Calculated properties

1. Al2O3 (amorphous, 7.2 surface OH per nm²), surface Al atom (bonded to 5 O, and to O of the adsorbate; 2.0 Å below the adsorbate-free surface's top heavy atom) beside intact adsorbed SiMe3(OH), 0.90 nm⁻² coverage: PBEsol ΔSCF on r2SCAN+rVV10 geometries (remark: its lab check passed, but had no case like this; one small patch, and a learned potential made the glass; the surface is metastable, as it has a lower form) Al 2p3/2 CLS relative to the substrate component 0.74 eV
2. α-cristobalite SiO2(101) surface with 4.9 Si-CH3 groups per nm², Al atom (bonded to 2 C and Cl, and to O of the surface) of intact adsorbed AlMe2Cl, 0.61 nm⁻² coverage: PBEsol ΔSCF on r2SCAN+rVV10 geometries (remark: not checked against measurements) shift in Al 2p3/2 binding energy from that of Al bonded to 2 C and Cl in gas-phase dimethylaluminum chloride (DMAC) -2.07 eV
3. pristine AlN(10-10), surface Al atom (bonded to 3 N, and to Cl of the adsorbate; 0.1 Å below the adsorbate-free surface's top heavy atom) beside reacted SiH2Cl2 (split into ClH2Si (on Al and N) and Cl (on Al)), 1.08 nm⁻² coverage: HSE06 ΔSCF on r2SCAN+rVV10 geometries (remark: its lab check passed, but had no case like this; other products may be lower) Al 2p3/2 CLS relative to the substrate component 0.50 eV
4. uncovered (0001) face of ruthenium, Al atom (in CH3Al; bonded to C, and to 3 Ru of the surface) of reacted AlMe3 (split into CH3Al (on Ru) and 2 × CH3 (on Ru)), 0.99 nm⁻² coverage: RPBE ΔSCF on r2SCAN+rVV10 geometries (remark: not checked against measurements; other products may be lower) core-level Al 2p3/2 binding-energy shift (relative to Al bonded to 3 C in gaseous AlMe3, after adding the adsorbate-free surface's work function) -2.17 eV
5. pristine RuAl(110), surface Al atom (bonded to 6 Ru and 2 Al, and to O of the adsorbate; 0.1 Å above the adsorbate-free surface's top heavy atom) beside intact adsorbed HCOOH, 1.00 nm⁻² coverage: RPBE ΔSCF on r2SCAN+rVV10 geometries (remark: its lab check passed, but had no case like this; at best metastable, as a reacted form is lower) Al 2p3/2 CLS relative to the substrate component 0.65 eV
6. pristine NiAl(110), Al atom (bonded to O and 2 C, and to Ni of the surface) of intact adsorbed AlMe2(OiPr), 1.08 nm⁻² coverage: RPBE ΔSCF on r2SCAN+rVV10 geometries (remark: its lab check passed, but had no case like this) Al 2p3/2 CLS relative to the substrate component 0.01 eV
7. half-monolayer (2×1) phase of O in triply coordinated sites on Mo(110), Al atom (bonded to O and 2 C, and to O of the surface) of intact adsorbed AlMe2(OiPr), 0.89 nm⁻² coverage: PBEsol ΔSCF on r2SCAN+rVV10 geometries (remark: not checked against measurements; at best metastable, as a reacted form is lower) core-level Al 2p3/2 binding-energy shift (relative to Al bonded to O and 2 C in gaseous AlMe2(OiPr), after adding the adsorbate-free surface's work function) -1.13 eV
8. bare Si0.5Ge0.5(100), with buckled dimers (p(2×2)), Al atom (in C4H10Al; bonded to 2 C, and to Ge of the surface) of reacted AlEt3 (split into C4H10Al (on Ge) and C2H5 (on Si)), coverage 0.82 per nm²: PBEsol ΔSCF on r2SCAN+rVV10 geometries (remark: not checked against measurements; one random arrangement of the alloy; other products may be lower) XPS chemical shift of Al 2p3/2 relative to aluminum bonded to 3 C in gaseous triethylaluminum (TEA) -0.99 eV
9. HfO2 (amorphous, 6.7 surface OH per nm²), Al atom (bonded to O and 2 C, and to O of the surface) of intact adsorbed AlMe2(OiPr), 0.84 nm⁻² coverage: r2SCAN ΔSCF on r2SCAN+rVV10 geometries (remark: not checked against measurements; one small patch, and a learned potential made the glass) E_B(Al 2p3/2) − E_B(Al 2p3/2 of gaseous AlMe2(OiPr), site bonded to O and 2 C) -2.01 eV, initial-state part of the Al 2p3/2 shift (relative to Al bonded to O and 2 C in gaseous AlMe2(OiPr)) -0.68 eV, final-state (screening) part of the Al 2p3/2 shift (relative to Al bonded to O and 2 C in gaseous AlMe2(OiPr)) -1.33 eV